DFT results

r2SCAN+U gives Zn7OsW8O32 [P2] a total magnetic moment per atom of 0.00 μB per atom.
r2SCAN predicts that TiPdPtAl7 [I4mm] has a total magnetic moment per atom of 0.00 μB per atom.
r2SCAN gives Mn2Pb [I4/mmm] a total magnetic moment per atom of 0.00 μB per atom.
r2SCAN gives Ti3W2N6 [Cmmm] a total magnetic moment per atom of 0.00 μB per atom.